We ran HISS on plutonium (Pu) [Fddd, #70] (remark: doubtful: it relaxed to a cell whose proportions differ from the given one's by over 8%) and found that its density of states within about 0.2 eV of the Fermi level is 0.457 states/eV per atom and its mean Fermi velocity is 3.788 10⁵ m/s.

When BiInO3 [Pna21] (+1.5% biaxial strain in the (100) plane) is calculated with DFT-HSE06, the calculated smallest direct gap is 4.305 eV and the median energy of the optical transitions is 7.316 eV.

We ran DFT-r2SCAN on Ni6PdPt2Fe3 [Pmm2, #25] (at p = 7.5 GPa) and found that its magnetic moment is 1.26 μB/atom.

We ran DFT-r2SCAN on LaLuO3 [P3m1] (+1.6% biaxial strain in the (11-20) plane) and found that its calculated smallest direct gap is 4.785 eV. Experimentally, unstrained LaLuO3 (perovskite, Pnma) has an optical gap of 5.6 eV.

We ran DFT-HSE06 on GaSnBr5 [Immm, #71] and found that its calculated band gap is 1.00 eV.

We ran GFN1-xTB (tight binding) on Bi8Te3 [R-3m, #166] ((0001) plane strained biaxially by -1%) and found that its volume is 32.2 Å³/atom.

When PbAlAgS4 [C2, #5] is calculated with PET-OMAD-S (machine-learned potential), the shear modulus (Hill average) is 13.66 GPa, the Young's modulus (Hill average) is 34.88 GPa, the Poisson's ratio (Hill average) is 0.277, the longitudinal speed of sound in a polycrystal is 3.043 km/s, the transverse speed of sound in a polycrystal is 1.691 km/s and the elastic Debye temperature is 196.2 K.

When Fe2NbBa3S9 [P-3m1, #164] (at p = 2 GPa) is calculated with PET-OMat-S (machine-learned potential), the volume is 21.4 Å³/atom.

When WRhBaO6 [P312, #149] is calculated with DFT-r2SCAN, the volume is 15.2 Å³/atom.

When Zn4Cd4Se7Te [Pmm2, #25] is calculated with PET-OMat-S (machine-learned potential), the volume is 27.4 Å³/atom.

We ran DFT-HSE06 on Ag3Ti [I4/mmm, #139] and found that its density of states within about 0.2 eV of the Fermi level is 0.399 states/eV per atom, its spin polarisation near the Fermi level is 22.51 % and its largest spin moment on one atom is 1.162 μB.

When ZrCr4Se8 [P-3m1, #164] (nonmagnetic calculation) is calculated with DFT-PBEsol, the lattice constant a is 6.779 Å, the lattice constant c is 5.753 Å, the density is 6.752 g/cm³ and the mean distance to the nearest neighbour is 2.452 Å.